Simulation summary

* amorphous gallium-zinc oxide (2:1 Ga:Zn), Ga atom (bonded to 5 O; 2.72 Å from the defect) at interstitial H (charge +1; as a hydroxyl; nearest metals Ga at 2.4 Å, Zn at 2.5 Å, Zn at 2.5 Å, Ga at 2.7 Å and Ga at 2.8 Å): LAK on r2SCAN geometries (remark: such values missed their lab check; a learned potential made the glass) quadrupole coupling C_Q of ⁷¹Ga 12.0 MHz
* NbOsTe₄ in Pmn2₁, r2SCAN-relaxed structure, a < b < c: r2SCAN + SOC + Boltzmann transport with a constant relaxation time (remark: the same calculation in r2SCAN missed its lab check on Hall coefficients for a constant mean free path; without dispersion, so weakly bound layers or chains may lie too far apart; so anisotropic that a polycrystal's value can lie far from the mean) ordinary weak-field Hall coefficient at 295 K (negative if electron-like) (field along a) 15.4 ×10⁻¹⁰ m³/C, ordinary weak-field Hall coefficient at 295 K (negative if electron-like) (field along b) 21.5 ×10⁻¹⁰ m³/C, ordinary weak-field Hall coefficient at 295 K (negative if electron-like) (field along c) 7.31 ×10⁻¹⁰ m³/C, ordinary weak-field Hall coefficient at 295 K (negative if electron-like) (averaged over directions) 14.7 ×10⁻¹⁰ m³/C